Simulation summary

formula; case; functional; remark; O 1s core-level binding energy shift relative to the O average in the defect-free film [eV]
InGaZnO₄ (amorphous, quench rate = 3 K/ps); O atom (neighbours Ga at 1.89 Å (which has 5 O), Zn at 2.05 Å (4 O), Zn at 2.10 Å (5 O), In at 2.19 Å (4 O)), melt-quench model no. 7, without defects; r2SCAN ΔSCF; "not checked against measurements; a learned potential made the glass"; -0.04